Simulation summary

Q: What does r2SCAN+rVV10 give for the reaction C2H5O* + H2 → EtOH + H* at a full inhibitor layer of ethanol (bound by EtOH + OH* → C2H5O* + H2O; 5.4 per nm²) on amorphous Al2O3 with 7.2 OH per 100 Å² of surface (1.11 nm² surface unit cell) (remark: one patch of a glass that a learned potential made; the reference surface relaxed to a lower form; the slab has a lower form)?
A: The zero-point energy correction to the transition-state energy relative to the separated reactants is 0.13 eV.

Q: What does PBEsol on HSE06 geometries give for Cu_C in diamond (C) (charge -2, spin 1/2, about Cs symmetry, nucleus: C with 3 C at 1.48 to 1.50 Å and 1 Cu at 1.78 Å, 1.78 Å from the atom with the most spin, mean of 2 alike)?
A: The ¹³C isotropic hyperfine parameter a_iso is 4.28 MHz, the axial component b of the carbon-13 hyperfine tensor (A∥ = a + 2b) is 8.38 MHz and the spin-up minus spin-down electron count in the atom's Voronoi cell is 0.064 electrons.

Q: What does scalar-relativistic r2SCAN give for the beryllium–iodine neutral-atom pair in isolation (minimum-energy electronic state among those found) (remark: the basis may hold a barely bound electron too tightly)?
A: The energy of the next electron configuration found above the lowest at 0.3 Å separation is 0.40 eV.

Task: estimate the transition-state theory on rev-vdW-DF2//r2SCAN+rVV10 result for the reaction O-H* + WF6 → O-WF5* + HF on O-covered TiN(111) (1 ML O in the sites the next N layer would occupy), 1/3 of the O carrying H (surface cell area 0.93 nm², p = 10 Pa) (remark: not checked against measurements).
Answer: E_A (Arrhenius) for volatile product desorption at 250 °C 0.16 eV and log10(k_des/s⁻¹) of the gaseous product at 250 °C 12.7

Q: What does HSE give for an O vacancy holding one H (charge 0; as H on metal; the missing O was bonded to 3 In and 1 Zn; nearest metals Zn at 2.1 Å, In at 2.1 Å, In at 2.2 Å, In at 2.4 Å and In at 3.4 Å) in amorphous ternary oxide containing indium and zinc in a mole ratio of 5 to 1 (remark: not checked against measurements; a learned potential made the glass; it may ionize in a larger cell)?
A: The energy relative to the average of the two neighboring charge states (positive if this form is never stable) is 1.58 eV.

Task: estimate the BEEF-vdW on rescaled rev-vdW-DF2 geometries result for Ru(0001) with subsurface interstitial O (least strongly bound atom of the O adlayer (5.2 nm⁻², 3 per cell), lowest-energy site at a depth of 2.15 to 4.3 Å, other adatoms remaining on the surface) (remark: the same calculation in rev-vdW-DF2 missed its lab check on pure metals).
Answer: energy relative to adsorbed O 3.71 eV

Task: estimate the B3LYP-D4/C-PCM result for the third transition state in the aqueous cleavage of the Ge-O bond of Ge(OH)3-OSiH3 (a cluster model of SiGe's oxide) by HF (3 further explicit waters, etchant at 1 mol/L, associative path; at this point: Ge-O breaks).
Answer: Ge–O distance to the leaving group 2.795 Å and imaginary frequency (absolute value) 108 1/cm

Task: estimate the ωB97M-V without VV10//ωB97X-D3(BJ) result for gaseous MoCl3(OMe) (name: trichloro(methoxo)molybdenum) (remark: not checked against measurements).
Answer: static isotropic electronic polarizability α_iso 15.5 Å3